Computed values

Au3Cd2 [C2/m], +0.5% uniaxial strain along [010] by GGA-PBE → density of states within about 0.2 eV of the Fermi level 0.259 states/eV per atom
FeNiSi2O6 [R-3], +1% biaxial strain in the (0001) plane by GGA-PBE → density of states within about 0.2 eV of the Fermi level 0.485 states/eV per atom, spin polarisation near the Fermi level -100 %, largest spin moment on one atom 3.718 μB, energy relative to the unstrained cell 1.696 meV/atom, mean in-plane stress, positive in tension 2.694 GPa
Al$_{4}$NbRu$_{5}$ intermetallic [P4/m], under +1.5% shear between [110] and [001] by GGA-PBEsol → density of states within about 0.2 eV of the Fermi level 0.569 states/eV per atom, energy relative to the unstrained cell 1.194 meV/atom, shear stress 1.861 GPa
vanadium diselenide (VSe$_{2}$) [P$\bar{3}$m1] by GGA-PBE (remark: not the ground state) → density of states within about 0.2 eV of the Fermi level 0.716 states/eV per atom, mean Fermi velocity 3.258 10⁵ m/s, spin polarisation near the Fermi level 0.69 %, largest spin moment on one atom 0.287 μB